{"compound": "TiSiC2", "space_group": "R3m", "system": "V substituting for Ti (site 2 of 2), 1 in 8", "method": "optB86b-vdW", "remark": "doubtful", "net spin magnetic moment per cell [μB]": 0.283, "maximum spin magnetic moment on a single atom [μB]": 0.046}
{"compound": "Mg2SiO4", "space_group": "P-3m1, no. 164", "system": "O-site C (site 1 of 2), substitution level 1/24", "method": "r2SCAN", "net spin magnetic moment per cell [μB]": 2, "maximum spin magnetic moment on a single atom [μB]": 0.968}
{"compound": "stannite Cu2CdGeSe4", "space_group": "I-42m, no. 121", "system": "Cd-site Rh, substitution level 1/5", "method": "PBEsol", "remark": "doubtful: the moment doesn't fit the electron count, so bands are partly filled on this k-mesh", "net spin magnetic moment per cell [μB]": 0.628, "maximum spin magnetic moment on a single atom [μB]": 0.196}
{"compound": "orthorhombic perovskite BaPbO3", "system": "O-site N (5-fold site), substitution level 1/18", "method": "r2SCAN+rVV10", "net spin magnetic moment per cell [μB]": 1, "maximum spin magnetic moment on a single atom [μB]": 0.847}
{"compound": "Cs2NbOCl5", "space_group": "I4mm", "system": "Se substituting for Cl (site 1 of 2), 1 in 20", "method": "r2SCAN+rVV10", "net spin magnetic moment per cell [μB]": 1, "maximum spin magnetic moment on a single atom [μB]": 0.668}
{"compound": "RbBe2F5", "space_group": "C2, no. 5", "system": "neutral H at an interstitial site, 32-atom host supercell", "method": "PBEsol", "net spin magnetic moment per cell [μB]": 1, "maximum spin magnetic moment on a single atom [μB]": 0.781}
{"compound": "Mg8O2AsS5", "space_group": "Cc", "system": "middle pair", "method": "AM05", "net spin magnetic moment per cell [μB]": 2, "maximum spin magnetic moment on a single atom [μB]": 0.329}
{"compound": "gamma-Ba4Ta2O9", "space_group": "P63/m, no. 176", "system": "Ta-site Zr, substitution level 1/4", "method": "PBEsol", "net spin magnetic moment per cell [μB]": 1, "maximum spin magnetic moment on a single atom [μB]": 0.398}